Simulation summary

Task: estimate the harmonic transition-state theory on RPBE//rev-vdW-DF2 result for the ring-opening step cyclo[CCCHCHCH]* → CCHCHCHC* on the Si-terminated NiSi2(111) surface (remark: the surface itself rearranges).
Answer: log10 of the backward rate constant in s⁻¹ (300 °C) 2.2

Task: estimate the harmonic transition-state theory on rev-vdW-DF2 result for HCOOH(ad) → HCOO(ad) + H(ad) on Cp/Rh(111) (Cp precoverage 1.9 × 10¹⁴ cm⁻²) (cell cross-section 1.57 nm^2) (remark: this method missed its lab check on clean surfaces' barriers).
Answer: log10 of the backward rate constant in s⁻¹ (300 °C, per site at unit coverages) 5.6